DFT results

When a gain peak (mostly the O-H stretch of hydrogen-bonded OH bonded to two Hf; the higher in wavenumber of 2 such) in the infrared difference spectrum (after less before, reacting groups only, field normal to the surface, 20 cm-1 line width) of the step O-HfCl3* + H2O → O-HfCl2(OH)* + HCl (earlier: HfCl4 binds at O-H and loses Cl as HCl) on a-HfO2 surface at a coverage of 6.7 OH/nm² (1.2 nm² cell) is calculated with r2SCAN+rVV10 (remark: not checked against measurements; one small patch, and a learned potential made the glass; the product may have lower forms), the height-matched single-line IR intensity gained per simulation cell is 27 km/mol.
We ran r2SCAN+rVV10 on a gain peak (mostly the rock of CH3 bonded to N; the higher in wavenumber of 2 such) in the infrared difference spectrum (after less before, reacting groups only, field normal to the surface, 20 cm-1 line width) of the step SiMe3(NMe2) → SiMe3* + NMe2* on bare (0001) surface of hexagonal La2O3 (1.2 nm² cell) (remark: not checked against measurements; the product may have lower forms) and found that its height-matched single-line IR intensity gained per simulation cell is 7.7 km/mol.
When a gain peak (mostly the antisymmetric N-H stretch of weakly hydrogen-bonded NH2 bonded to Hf and Si) in the infrared difference spectrum (after less before, reacting groups only, field normal to the surface, 20 cm-1 line width) of the step N-H* + HfCl4 → N-HfCl3* + HCl on α-cristobalite SiO2(101) with 4.9 NH2 per nm² (1.6 nm² cell) is calculated with r2SCAN+rVV10 (remark: not checked against measurements; one of several forms of this termination; the product may have lower forms), the height-matched single-line IR intensity gained per simulation cell is 22 km/mol.
When a gain peak (mostly the symmetric N-H stretch of weakly hydrogen-bonded NH2 bonded to two Mo) in the infrared difference spectrum (after less before, reacting groups only, field normal to the surface, 20 cm-1 line width) of the step NH3 → NH2* + H* (NH3 dissociates at a bond to H) on Mo(110) with O occupying threefold hollows at half-monolayer coverage, (2×1) (1.1 nm² cell) is calculated with r2SCAN+rVV10 (remark: not checked against measurements; the product may have lower forms), the height-matched single-line IR intensity gained per simulation cell is 6.7 km/mol.
We ran r2SCAN+rVV10 on a gain peak (mostly the symmetric C-H stretch of CH3 bonded to N) in the infrared difference spectrum (after less before, reacting groups only, field normal to the surface, 20 cm-1 line width) of the step SiMe3(NMe2) → SiMe3* + NMe2* on bare Cu(110) (1.1 nm² cell) (remark: not checked against measurements; the product may have lower forms) and found that its height-matched single-line IR intensity gained per simulation cell is 21 km/mol.
We ran r2SCAN+rVV10 on a gain peak (mostly the C-C stretch of CH bonded to two C and Ru; the 3rd highest in wavenumber of 3 such) in the infrared difference spectrum (after less before, reacting groups only, field normal to the surface, 20 cm-1 line width) of the step RuCp2 → C10H9Ru* + H* (RuCp2 dissociates at a C-H bond of a ring) on uncovered (0001) face of ruthenium (1.0 nm² cell) (remark: not checked against measurements; the product may have lower forms) and found that its height-matched single-line IR intensity gained per simulation cell is 1.6 km/mol.
We ran r2SCAN+rVV10 on a gain peak (mostly the symmetric stretch of H bonded to two B) in the infrared difference spectrum (after less before, reacting groups only, field normal to the surface, 20 cm-1 line width) of the step N-H* + B2H6 → N-B2H5* + H2 on β-Si3N4(0001) with 6.0 NH2 and 6.0 NH per nm² (1.5 nm² cell) (remark: not checked against measurements; the product may have lower forms) and found that its height-matched single-line IR intensity gained per simulation cell is 9.0 km/mol.
We ran r2SCAN+rVV10 on a gain peak (mostly the scissor of NH2 bonded to Al; the lower in wavenumber of 2 such) in the infrared difference spectrum (after less before, reacting groups only, field normal to the surface, 20 cm-1 line width) of the step N-H* + N-Hf(NH2)3* → (N)2Hf(NH2)2* + NH3 (earlier: HfCl4 binds at N-H and loses Cl as HCl, then NH3 replaces the grafted group's Cl with NH2, releasing HCl (three times)) on (NH2 + H)/AlN(10-10) at full coverage (one NH2 atop each surface Al, one H atop each surface N) (0.9 nm² cell) (remark: not checked against measurements; the product may have lower forms) and found that its height-matched single-line IR intensity gained per simulation cell is 44 km/mol.
When a gain peak (mostly the O-H stretch of weakly hydrogen-bonded OH bonded to two Al) in the infrared difference spectrum (after less before, reacting groups only, field normal to the surface, 20 cm-1 line width) of the step O-H* + SiPh(OMe)3 → O-SiPh(OMe)2* + MeOH on hydroxylated α-Al2O3(0001), with 15.3 bridging OH per nm² (1.4 nm² cell) is calculated with r2SCAN+rVV10 (remark: not checked against measurements; the product may have lower forms), the height-matched single-line IR intensity gained per simulation cell is 110 km/mol.
When a gain peak (mostly the antisymmetric deformation of CH3 bonded to N; the higher in wavenumber of 2 such) in the infrared difference spectrum (after less before, reacting groups only, field normal to the surface, 20 cm-1 line width) of the step SiMe3(NMe2) → SiMe3* + NMe2* on clean monoclinic ZrO2(-111) surface (1.3 nm² cell) is calculated with r2SCAN+rVV10 (remark: not checked against measurements; the product may have lower forms), the height-matched single-line IR intensity gained per simulation cell is 4.2 km/mol.
When a gain peak (mostly the umbrella of CH3 bonded to N) in the infrared difference spectrum (after less before, reacting groups only, field normal to the surface, 20 cm-1 line width) of the step Hf(NEtMe)4 → Hf(NEtMe)3* + NEtMe* on adsorbate-free Ge(100) with tilted dimers in a p(2×2) arrangement (1.3 nm² cell) is calculated with r2SCAN+rVV10 (remark: not checked against measurements; the product may have lower forms), the height-matched single-line IR intensity gained per simulation cell is 3.9 km/mol.
When a gain peak (mostly the C-C stretch of CH bonded to two C and Ru) in the infrared difference spectrum (after less before, reacting groups only, field normal to the surface, 20 cm-1 line width) of the step RuCp2 → C10H9Ru* + H* (RuCp2 dissociates at a C-H bond of a ring) on p(2×2)-O on Ir(111) at a quarter monolayer in fcc hollows (1.0 nm² cell) is calculated with r2SCAN+rVV10 (remark: not checked against measurements; the product may have lower forms), the height-matched single-line IR intensity gained per simulation cell is 3.9 km/mol.
We ran r2SCAN+rVV10 on a gain peak (mostly the antisymmetric deformation of CH3 bonded to Si) in the infrared difference spectrum (after less before, reacting groups only, field normal to the surface, 20 cm-1 line width) of the step SiH3CH3(g) → SiH2CH3* + H* (at the two atoms of one dimer (bare Si and bare Si)) on clean Si0.5Ge0.5(001)-2×1 (2.5 nm² cell) (remark: not checked against measurements; the product may have lower forms) and found that its height-matched single-line IR intensity gained per simulation cell is 3.2 km/mol.